Calculated properties

Compound	Space group	System	Method	Remark	Result
SiCl4 adsorbed on β-Si3N4(10-10) with 4.5 NH2 and 4.5 NH per nm²	-	coverage 0.76 per nm², intact	r2SCAN+rVV10	-	deformation energy of the substrate 1.28 eV; ΔE_def of the adsorbate 3.09 eV; interaction energy between the deformed adsorbate and the deformed surface -5.21 eV; change in nonlocal dispersion energy on adsorption -0.41 eV; ΔZPVE upon adsorption 0.01 eV; highest harmonic vibrational frequency of the adsorbate 494 1/cm
SiOₓ (amorphous, x = 1.75, cell formula Si40O70)	-	reaction Si-O + NH3 → Si-NH2 + H-O of one molecule with one Si-O bond, at one 1.61 Å bond picked as typical, with the attacked Si bonded to 4 O, and the leaving O to 2 Si at an angle of 142° to the bond	r2SCAN+rVV10	this method missed its lab check on reaction energies; the glass is a bond-switching model	ΔE_rxn (vs. free molecule + empty glass, negative = favourable) 1.08 eV
clean Cu(100) single-crystal surface	-	ordered monolayer of the thiol C10H5F17S (R-SH → RS* + ½ H2, R = 1H,1H,2H,2H-perfluorodecyl), 2.25 molecules per nm², 1 per cell	r2SCAN+rVV10 on rev-vdW-DF2 geometries	not checked against measurements	work function of the bare surface 4.65 eV
vapor-phase abstraction reaction of GeCl2 with hydrogen atoms producing GeCl and HCl	-	-	transition-state theory with Eckart tunneling on PBE0-D3(BJ)//ωB97X-D3(BJ)	overstated, as the saddle lies below the reactants; the pair may be trapped as a complex	log10 of the high-pressure-limit rate constant (cm³ molecule⁻¹ s⁻¹) at 100 °C -8.7; log10 of the high-pressure-limit rate constant (cm³ molecule⁻¹ s⁻¹) at 200 °C -8.8; log10 of the high-pressure-limit rate constant (cm³ molecule⁻¹ s⁻¹) at 300 °C -9.0; log10 of the high-pressure-limit rate constant (cm³ molecule⁻¹ s⁻¹) at 400 °C -9.1
InGaZnO4 (amorphous)	-	O atom (bonded to 1 In and 2 Ga at 1.82 to 2.23 Å), defect-free, quenched sample 7	LAK on r2SCAN geometries	such values missed their lab check; a learned potential made the glass	¹⁷O C_Q -2.86 MHz
tetragonal (P42/nmc) Hf0.25Zr0.75O2 with Ge on 3.12% of the cation sites	-	stress-free, one quasi-random Zr24Hf7GeO64 cell	r2SCAN	not checked against measurements	min(a_pc, b_pc, c_pc) 5.079 Å; intermediate pseudo-cubic cell parameter 5.080 Å; largest pseudocubic lattice parameter 5.220 Å
Al(CH3)3F on Rh(111)	-	-	rev-vdW-DF2	this method missed its lab check; a bond is so stretched that an adsorbate may be little more than its pieces; a pose with a barely broken bond is lower; some starts fell apart, so it may be short-lived	formation energy w.r.t. Al(s) + CH4(g) + HF(g) + H2(g) -0.22 eV
formation of Mo(CO)* and CO* from Mo(CO)2* on the Mo/N-terminated (001) facet of β-phase Mo2N	-	-	harmonic transition-state theory on optB88-vdW//rev-vdW-DF2	the same calculation in rev-vdW-DF2 missed its lab check on barriers; the surface itself rearranges; the saddle has no imaginary mode on a rigid slab	log10 k_f(200 °C) in s⁻¹ 2.4; log10 k_f(300 °C) in s⁻¹ 4.3; log10 k_f(400 °C) in s⁻¹ 5.6
H2S adsorbed at the bare (-111) face of monoclinic ZrO2	-	coverage 0.75 per nm², intact	RPA+rSE@PBEsol//r2SCAN+rVV10	not checked against measurements; at best metastable, as a reacted form is lower in r2SCAN+rVV10	adsorption energy E_ads (negative = exothermic) -0.83 eV
wurtzite AlN with Ca on 16.7% of the cation sites and Zr on 16.7% of the cation sites	-	(0001) film at +1% biaxial strain, one quasi-random Al32Ca8Zr8N48 cell	r2SCAN+rVV10	-	average effective coordination number of Al 3.9; mean bond distance of Al to its bonded neighbours 1.918 Å; average effective coordination number of Ca 4.1; mean bond distance of Ca to its bonded neighbours 2.292 Å; average effective coordination number of Zr 4.0; mean bond distance of Zr to its bonded neighbours 2.074 Å
oxygen vacancy in amorphous mixed Ga–Zn oxide, metal ratio Ga:Zn = 1:5	-	150-atom sample no. 4, Fermi level at the conduction band minimum, against ½O2	HSE06	a learned potential made the glass; not checked against measurements	formation energy of the most stable site plus percolation barrier for migration, charge +2 4.58 eV
the gas-phase ligand exchange Ir(Me-amd)(CO)2 + BH3 → IrH(CO)2 + BH2N(C(CH3)(NCH3))(CH3)	-	Me-amd: N,N'-dimethylacetamidinate	transition-state theory with Eckart tunneling on PW6B95-D3(BJ)//ωB97X-D3(BJ)	not checked against measurements; in ωB97M-V at 300 °C it's limited by the products' separation, so only an upper bound; overstated, as the saddle lies below the reactants; the pair may be trapped as a complex	log10 of the high-pressure-limit rate constant (cm³ molecule⁻¹ s⁻¹) at 100 °C -10.0; log10 of the high-pressure-limit rate constant (cm³ molecule⁻¹ s⁻¹) at 200 °C -9.5; log10 of the high-pressure-limit rate constant (cm³ molecule⁻¹ s⁻¹) at 300 °C -9.3; log10 of the high-pressure-limit rate constant (cm³ molecule⁻¹ s⁻¹) at 400 °C -9.2
a-InGaZnO (In:Ga:Zn = 2:2:1)	-	O atom (bonded to 1 In and 2 Ga; 3.76 Å from the defect) at interstitial H (charge -1; as a hydroxyl; nearest metals Ga at 2.7 Å, In at 2.7 Å, In at 2.8 Å, In at 2.9 Å and In at 3.1 Å)	r2SCAN	not checked against measurements; a learned potential made the glass; metals trap two of the electrons, and in HSE06 such forms are almost never as stable as charge +1; without the cell's charged background, about 0.2 eV higher per unit of positive charge; with the core hole its sign may differ	initial-state O 1s core-level binding energy shift relative to the O average in the defect-free film -0.20 eV; O 1s binding energy shift without final-state effects, relative to the same atom in the absence of the defect 0.08 eV
Si–Ge bond cleavage in SiH2(OH)-Ge(GeH3)3 (a cluster model of SiGe) by HF2⁻ in aqueous solution	-	3 further explicit waters, etchant at 1 mol/L, associative path	ωB97M-V/C-PCM//B3LYP-D4	this method missed its lab check; ωB97M-V's barriers for Ge and SiGe are far above those from measured etch rates	largest free energy barrier at 25 °C measured from the reactants or any preceding minimum 59.5 kJ/mol; log10 of the Eyring rate constant per bond (s⁻¹) at 25 °C and 1 M etchant 2.4
tetragonal Pt2Si	-	-	HSE06	not checked against measurements	ballistic conductance per unit area across the (001) plane 0.992 ×10¹⁵ S/m²; ballistic conductance per unit area across the (100) plane 0.481 ×10¹⁵ S/m²; ballistic conductance per unit area across the (110) plane 0.529 ×10¹⁵ S/m²; ballistic conductance per unit area across the (101) plane 0.690 ×10¹⁵ S/m²; ballistic conductance per unit area across the (111) plane 0.619 ×10¹⁵ S/m²; average Sharvin conductance per unit area over all plane orientations 0.685 ×10¹⁵ S/m²
initially bare Si0.5Ge0.5(100), with buckled dimers (p(2×2)), after adsorbing 1.6 Br per nm²	-	1.23 nm² cell	r2SCAN+rVV10	from a provisional projection; one random arrangement of the alloy	mean ICOHP per Br-Si bond, added Br with 1 Si neighbors -6.06 eV; average Br–Si ICOBI of added Br atoms coordinated to 1 Si 0.89
the gas-phase reaction Bi(NEtMe)3 → Bi(NEtMe)2 + NEtMe	-	-	r2SCAN-D4//PBE0-D3(BJ)	not checked against measurements	BDE at 298 K 167.6 kJ/mol
C2H4 on the Al-terminated (100) surface of RuAl	-	-	RPBE//rev-vdW-DF2	the same calculation in rev-vdW-DF2 missed its lab check on binding energies	harmonic free energy of adsorption at 10 Pa and 200 °C 0.69 eV; harmonic free energy of adsorption at 10 Pa and 300 °C 0.94 eV; harmonic free energy of adsorption at 10 Pa and 400 °C 1.18 eV
amorphous SiO2 with 4.1 OH per nm²	-	reaction [C2H3O2]* + Hf(NMe2)4 → NMe2* + [C2H3O2]Hf(NMe2)3 (Hf(NMe2)4 = tetrakis(dimethylamido)hafnium) at a full inhibitor layer of acetic acid (bound by AcOH + OH* → C2H3O2* + H2O; 3.4 per nm²), 1.45 nm² cell	optB88-vdW//r2SCAN+rVV10	not checked against measurements; from a constrained structure, not a true saddle; one patch of a glass that a learned potential made; the slab has a lower form	energy of the transition state with respect to the separated reactants -1.11 eV; activation barrier from the adsorbed state 0.16 eV
gaseous BH2N(C(CH3)(NCH(CH3)2))(CH(CH3)2)	-	-	PBE0-D3(BJ)	-	shortest carbon-hydrogen distance 1.090 Å; upper end of the C-H bond length range 1.10 Å
*BH3 → *BH2 + *H on Mo(110) predosed with oxygen to 8.0 atoms nm⁻²	-	1.12 nm² cell	rev-vdW-DF2	-	B-H separation at the saddle point for the dissociating bond 1.92 Å; ν‡ (magnitude of the imaginary frequency, fixed slab) 599 1/cm; net charge on the adsorbate at the saddle point (Bader partitioning) -0.75 e; ZPE(TS) − ZPE(reactant state) -0.08 eV
bare W(110)	-	Cl atom (bonded to 3 W of the surface) of reacted AlMe2Cl (split into C2H6Al (on W) and Cl (on W)), coverage 0.88 per nm²	r2SCAN ΔSCF on r2SCAN+rVV10 geometries	its lab check passed, but had no case like this; other products may be lower	Cl 2p3/2 binding energy (referenced to the Fermi level, calibrated to one measured line) 199.65 eV
amorphous Al2O3 surface bearing 7.2 OH groups per nm²	-	reaction O-H* + Mo(NMe2)4 → O-Mo(NMe2)3* + HNMe2 (Mo(NMe2)4 = tetrakis(dimethylamido)molybdenum) at a full inhibitor layer of bis(dimethylamino)dimethylsilane (bound by SiMe2(NMe2)2 + H* → SiC4H12N* + C2H7N; 1.8 per nm²), 1.11 nm² cell, gas at 10 Pa	transition-state theory on rev-vdW-DF2//r2SCAN+rVV10	not checked against measurements; from a constrained structure, not a true saddle; one patch of a glass that a learned potential made; the slab has a lower form; with estimated vibrations	E_a(from adsorbed state, 250 °C) in the Arrhenius rate law 1.31 eV; log10 of the surface reaction rate constant relative to the adsorbed state, k in s⁻¹, T = 250 °C -3.2; log10 of the reaction probability at 250 °C -17.6
the aqueous cleavage of the Zr-O bond of Zr(OH)2F-OZr(OH)3 (a cluster model of ZrO2) by acid hydrolysis with H3O⁺	-	3 further explicit waters, etchant at 1 mol/L, hydrolysis	B3LYP-D4/C-PCM	this method missed its lab check; the metal has fewer neighbors than in many solids, so may react far more easily than its film; the metal may hold too few waters; ωB97M-V's barriers on metals are below measured ones; forms with a further bridge, which can be much lower, were left out	increase in Gibbs energy at 25 °C across the pair of points setting the barrier in ωB97M-V 55.4 kJ/mol
two-atom system of uncharged S and Zr in free space	-	lowest electronic state found, head-on collision, by centre-of-mass energy	scalar-relativistic r2SCAN	not checked against measurements; r2SCAN's free Zr atom has a configuration that isn't the lowest in CCSD(T)	apsis of the collision at 1 eV 1.668 Å; apsis of the collision at 3 eV 1.619 Å; apsis of the collision at 10 eV 1.496 Å; apsis of the collision at 30 eV 1.301 Å; apsis of the collision at 100 eV 1.034 Å
amorphous TiO2 surface bearing 4.1 OH groups per nm²	-	reaction [C4H9S]* + MoCl5 → Cl* + [C4H9S]MoCl4 at a full inhibitor layer of butanethiol (bound by BuSH + OH* → C4H9S* + H2O; 2.7 per nm²), less one molecule per cell,, 1.46 nm² cell	r2SCAN+rVV10	not checked against measurements; from a constrained structure, not a true saddle; one patch of a glass that a learned potential made; the products lie above the transition state	energy of the transition state with respect to the separated reactants -1.46 eV
gas-phase DEA reaction RhF2(NH2) + e⁻ → RhF(NH2) + F⁻	-	-	r2SCAN-D4//ωB97X-D3(BJ)	not checked against measurements; a ground state's spin is unsure	thermochemical onset at 0 K 0.56 eV
one Zr atom on free-standing graphene with a six-atom hole (one ring)	-	-	HSE06+rVV10 on r2SCAN+rVV10 geometries	the same calculation in r2SCAN+rVV10 missed its lab check	E_b at the lowest-energy site, relative to the free atom (positive = bound) 10.45 eV; lowest-energy-site energy with respect to an adatom on the pristine monolayer -8.45 eV
Si3H8 on tetragonal MoSi2(112) with Si termination	-	-	RPBE//rev-vdW-DF2	the same calculation in rev-vdW-DF2 missed its lab check	E_ads (negative if bound) 0.28 eV; formation energy referenced to gas-phase SiH4 and H2 0.48 eV
B-Ta2O5	C2/c	interstitial Ar	r2SCAN with HSE06 band edges	a lower state may be missing; the carriers may be the host's own; the guest may have taken a host atom's site; such peaks were too low in GaN	photoluminescence peak energy for radiative recombination of a conduction-band electron with the defect in charge state +3 2.24 eV
bixbyite In2O3	Ia-3	interstitial Li, charge +1, no free-carrier scattering	HSE06 (partly with r2SCAN force constants) + T-matrix and Boltzmann transport	the same calculation in r2SCAN missed its lab check on dopants that give free carriers; the defect's scattering is probably a little low	lattice contribution to the thermal conductivity at 300 K with 1 × 10¹⁷ defects per cm³ 12.8 W/(m·K); κ_lat(300 K) at a defect concentration of 1×10¹⁸ cm⁻³ 12.7 W/(m·K); κ_L at 300 K with 1 × 10¹⁹ defects/cm³ 12.7 W/(m·K); κ_L at 300 K with 1 × 10²⁰ defects/cm³ 12.0 W/(m·K); k_L (300 K, defect conc. 1e21 cm⁻³) 9.20 W/(m·K)
amorphous SiBCN with 8% H (modelled as Si28B24N54C8H10)	-	reaction B-N + HF → B-F + H-N of one molecule with one B-N bond, mean over 3 typical bonds	r2SCAN+rVV10	this method missed its lab check on reaction energies; the glass is a bond-switching model; this glass's gap and easiest reactions may be those of defects; many such bonds gave no path; at some sites the attacked bond doesn't fully break	ΔE_rxn (vs. free molecule + empty glass, negative = favourable) -0.71 eV